Calculated properties

Calculations on Sb_Fe in cubic perovskite SrFeO3 (site fraction 1/7) with r2SCAN+rVV10 yield a D(E) averaged from about 0.4 eV below to about 0.4 eV above EF of 0.143 states/eV per atom, an electron spin polarization in an energy window around EF of 16.59 %, a M_tot per cell of 24.94 μB and a largest single-site spin moment (m_max) of 3.457 μB.
Calculations on Zn substituting for Pd (next to 12 Cu) in Pd3Cu7 (P-1) (1 in 9) with DFT (PBEsol) yield a substitution energy E_sub of -0.07 eV.
With r2SCAN meta-GGA, we obtain for the (001) surface of Ca2SiS4 (Fddd) (11.2 Å film) a specific surface energy of 0.44 J m⁻².
With vdW-DF-C09, we obtain for the (110) surface of BaAgInP2 (C2/m) (8.1 Å film) a valence band maximum below the vacuum level of 3.25 eV.
With WC, we obtain for a neutral P vacancy (next to 4 Al) in InAl5P6 (C222) (24-atom cell) (remark: doubtful: the moment doesn't fit the electron count, so bands are partly filled on this k-mesh) a M_tot per cell of 0.798 μB and a largest single-site spin moment (m_max) of 0.053 μB.
Calculations on the PdSe (1 0 1) surface (P42/mmc, No. 131) (film 6.3 angstroms in thickness) with r2SCAN meta-GGA yield a valence band maximum below the vacuum level of 5.30 eV.
Calculations on a neutral C interstitial in ScAg3Al2 (P63/mmc) (36-atom cell) with DFT (PBEsol) yield a D(E) averaged from about 0.4 eV below to about 0.4 eV above EF of 0.378 states/eV per atom.
With HSE06 hybrid DFT, we obtain for C_N (site 2 of 3) in Ca3N2 (C2/m, No. 12) (site fraction 1/12) a cell parameter a of 14.88 Å, a b-axis length of 3.810 Å, a lattice parameter c of 9.354 Å, an average nearest-neighbor distance at the 7-coordinate dopant site of 2.616 Å and a volume change per atom of 1.397 %.
Calculations on Au2Ga2Sb (P63/mmc, No. 194) with PET-OMat-S (machine-learned potential) yield a mean atomic volume of 21.6 Å³ per atom.
With r2SCAN meta-GGA, we obtain for C_N (next to 3 Mo and 3 W) in TaW2MoN4 (P-6m2, No. 187) (site fraction 1/16) a substitution energy E_sub of 0.15 eV.
With vdW-DF-C09, we obtain for Vac_Y^{×} in Ca2YCu2 (P4/mbm, No. 127) (supercell size: 30 atoms) a D(E) averaged from about 0.4 eV below to about 0.4 eV above EF of 0.762 states/eV per atom.
Calculations on the TaNbMoP3 (0 1 0) surface (Amm2, No. 38) (film 8.1 angstroms in thickness) with HSE06 hybrid DFT (remark: doubtful: the cells may differ in a second way, such as a distortion that only some of them made, so their differences needn't come from the stated change) yield a D(E) averaged from about 0.2 eV below to about 0.2 eV above EF of 0.421 states/eV per atom.
With PET-OMat-S (machine-learned potential), we obtain for MnCr2WO8 (Cmmm, No. 65) (remark: not the ground state) a mean atomic volume of 10.7 Å³ per atom.
Calculations on Ge substituting for Ga (4-fold site) in Ca2AgGa3Al4 (C222) (1 in 9) with PET-OMAD-S (machine-learned potential) yield a substitution energy E_sub of 0.18 eV.
With DFT (PBEsol), we obtain for the Co2NiAl5 (1 0 0) surface (I4mm, No. 107) (film 5.9 angstroms in thickness) a calculated band gap of 0.00 eV.
Calculations on the Ti (11-20) surface (R-3m, No. 166) (film 5.8 angstroms in thickness) with DFT-LDA yield a D(E) averaged from about 0.2 eV below to about 0.2 eV above EF of 1.380 states/eV per atom.
Calculations on BaNbP2O8 (C2/m) with HISS (remark: doubtful: the average over energy may be far from the value at the Fermi level itself, and can even change the other way) yield a D(E) averaged from about 0.4 eV below to about 0.4 eV above EF of 0.181 states/eV per atom.
Calculations on Vac_Sr^{×} in SrAl2Se2Te2 (Cccm, No. 66) (supercell size: 28 atoms) with r2SCAN meta-GGA yield an average outward relaxation of the first-neighbor shell around the defect of -0.045 Å and a max. displacement of host atoms of 0.115 Å.
With HSE06 hybrid DFT, we obtain for the (001) surface of SiN2 (Pa-3) (8.9 Å film) a specific surface energy of 2.48 J m⁻².
Experiment gives undoped AgAlO2 (β, cristobalite type) a band gap of 2.95 eV. With DFT-LDA, we obtain for Te_Al in 2H delafossite AgAlO2 (site fraction 1/8) a calculated largest energy gap near the Fermi level of 0.513 eV and a calculated gap between the highest occupied and lowest unoccupied levels of 0.000 eV.
Calculations on Br substituting for O (site 3 of 9) in Cu3Mo2O9 (P-1) (1 in 18) with r2SCAN meta-GGA yield a cell parameter a of 7.231 Å, a b-axis length of 8.510 Å, a lattice parameter c of 8.510 Å, an average nearest-neighbor distance at the 2-coordinate dopant site of 2.453 Å and a volume change per atom of 10.73 %.
Calculations on Ba2CaLaTe4 (P2/m, No. 10) with r2SCAN meta-GGA yield a cell parameter a of 8.200 Å, a b-axis length of 4.728 Å, a lattice parameter c of 8.324 Å, a crystal density of 5.254 g/cm³, an average nearest-neighbour interatomic distance of 3.306 Å and a conventional-cell β of 109.2 degrees.
Calculations on a (11-20) thin film of Zr2InN (thickness t ≈ 10 Å (ordered-cell indices)) with HSE06 hybrid DFT yield a D(E) averaged from about 0.2 eV below to about 0.2 eV above EF of 0.318 states/eV per atom.
Calculations on a neutral Sc-on-La antisite in MgLaScIn (F-43m) (32-atom cell) with r2SCAN meta-GGA yield an average outward relaxation of the first-neighbor shell around the defect of -0.166 Å and a max. displacement of host atoms of 0.204 Å.
With r2SCAN meta-GGA, we obtain for Hf2TeSe7 (Pm) a mean Te–neighbor distance (3 nearest neighbors) of 2.860 Å and a mean Se–neighbor distance (3 nearest neighbors) of 2.686 Å.
With r2SCAN meta-GGA, we obtain for P_As in Sr2CaNAs (Imma, No. 74) (site fraction 1/8) a substitution energy E_sub of 0.36 eV.
With r2SCAN+rVV10, we obtain for a two-dimensional structure of MnCoS2 (P-4m2, No. 115) (1L) a D(E) averaged from about 0.2 eV below to about 0.2 eV above EF of 0.566 states/eV per atom.
Calculations on Hg3ZnSeTe3 (Pmm2, No. 25) with HSE06 hybrid DFT yield a calculated band gap of 0.30 eV.
With r2SCAN meta-GGA, we obtain for Ag_Ni (6-fold site) in HfNiAl (P-62m, No. 189) (site fraction 1/9) a substitution energy E_sub of 2.00 eV.
With DFT-LDA, we obtain for the Au7Ag2 (0001) surface (P-31m, No. 162) (film 14.2 angstroms in thickness) (remark: doubtful: it includes the strain energy of another functional's geometry) a specific surface energy of 1.28 J m⁻².
Calculations on a (10-10) thin film of Ta2Fe3Co (slab thickness of about 12 Å, indexed in the ordered cell, Fe atoms nearest the surface replaced with Mo) with HSE03 (remark: doubtful) yield a vacuum work function of 4.24 eV.
With HSE06 hybrid DFT, we obtain for Ba3SrPt (R-3m) a D(E) averaged from about 0.4 eV below to about 0.4 eV above EF of 0.634 states/eV per atom.